Computed values

1. bismuth gallium oxide Bi₂GaO₅ (No. 36), wavelength: 555, thickness: 200: r2SCAN power reflection coefficient at 555 nm 13 %, LSPR quality factor −ε′/ε″ (λ = 555 nm) 0.00, L* colour parameter 43, color coordinate a* 5, b* (yellowness/blueness) -4, chroma in the L*a*b* color space 7